Simulation summary

crystal & symmetry & functional & remark & result \\
\hline
Ba3Ge2B6O16 & P-1 & r²SCAN & - & hole Fröhlich mass 5.9 m₀; Fröhlich effective mass for electrons 0.66 m₀ \\
gittinsite (CaZrSi2O7) & - & r²SCAN & signs depend on the cell's orientation & r41 Pockels coefficient 2.59 pm/V; r43 Pockels coefficient -1.92 pm/V; r32 Pockels coefficient -1.47 pm/V; r63 Pockels coefficient 1.00 pm/V; r52 Pockels coefficient 0.98 pm/V; r22 Pockels coefficient 0.86 pm/V \\